Calculated properties

When Cr2WB3 (Amm2) is calculated with PET-OMat-S (machine-learned potential), the formation energy from the elements is -0.45 eV atom⁻¹.
We ran vdW-DF-cx on ordered Ta0.75Nb0.25C (Pmmm) and found that its average volume per atom is 11.1 A^3/atom.
When Zn2CaP2 (P-3m1) (+1.5% isotropic strain within the (11-20) plane) is calculated with PBE+D3, the average electron effective mass is 0.33 mₑ.
We ran vdW-DF-C09 on Ta2WMo2C5 (P3m1) (+2% biaxial strain in the (0001) plane) and found that its calculated E_g is 0.00 eV.
We ran GGA-PBE on MgBaSe2 (R-3m) and found that its average electron effective mass is 0.43 mₑ.
When NdCd (Pm-3m) (+2% biaxial strain in the (110) plane, other dimensions held) is calculated with SevenNet-l3i5 (machine-learned potential), the strain energy is 7.901 meV/atom and the mean in-plane stress (negative in compression) is 2.088 GPa.
When Ga3Nd (Pm-3m) is calculated with PBEsol+U, the net magnetization is 0.00 Bohr magnetons per atom.
We ran GGA-PBEsol on TlGaAlSb3 (Imm2) and found that its mass per unit volume is 5.885 g/cm³, its ⟨d_NN⟩ is 2.702 Å, its lattice parameter along the a axis is 4.445 Å, its unit-cell parameter b is 4.454 Å, its lattice constant c is 18.99 Å and its ⟨d_NN⟩ (Tl site, 4-fold coordination) is 2.838 Å.